First-principles data

cubic CoSi2 (cobalt disilicide) (space group No. 225), freestanding 1.23 nm thick membrane with (111) surface orientation, made, 12-atomic-layer slab, Si-terminated on both sides, unrelaxed spacing of 0.77 Å to the subsurface Co layer, ordered H adlayer of 8.2 atoms/nm² on the top surface by DFT (r2SCAN) → adsorption height of H relative to the highest film atom 0.94 angstrom, minimum distance between adsorbed H and its nearest Co neighbor 1.59 angstrom, minimum distance between adsorbed H and its nearest Si neighbor 1.71 angstrom
NiAl (space group Pm-3m), free-standing 1.29 nm thick (100) film, 9 atomic layers, both faces Al-terminated, with 6.1 H atoms/nm² adsorbed in an ordered layer on the top face by DFT (r2SCAN) → adsorption height of H relative to the highest film atom 1.60 angstrom, minimum distance between adsorbed H and its nearest Al neighbor 1.60 angstrom